Computed values

Q: What does r2SCAN+rVV10 give for the etch step (*Ge)2(*GeH)Ge(OH) + HF(g) + HF(g) → (*Ge)(*GeH)GeF(OH) + *GeH + HF(g) (HF breaking the Ge-Ge back bond, with a second HF as the proton's relay) on (2×1)-reconstructed Ge(100) surface with one OH/H pair on every dimer and all OH on the same side of the row (at the Ge initially bonded to O at 1.80 Å and to Ge at 2.44, 2.45 and 2.52 Å, breaking its 2.44 Å bond, 1.28 nm² cell)?
A: The outward surface dipole change per cell from before to after the step, with any gas-phase product removed is -0.24 e Å.

Task: estimate the r2SCAN+rVV10 result for the etch step (*N)2(*NH)SiCl + HF(g) → (*N)(*NH)SiClF + *NH (HF breaking the Si-N back bond (to *N)) on (0001) surface of β-Si3N4 terminated by Cl (6.0 nm⁻²) and NH (6.0 nm⁻²) (1.50 nm² surface cell).
Answer: change in surface-normal dipole per cell with products adsorbed vs. the pre-reaction surface (outward positive) -0.06 e Å